| Formula | Symmetry | Theory | Volume [Å³ per atom] |
|---|---|---|---|
| orthorhombic Y₃Te₄ | Pbam | r²SCAN+rVV10 | 33.5 |
| tetragonal GdRu₂Si₂ | I4/mmm | DFT (r2SCAN) | 16.7 |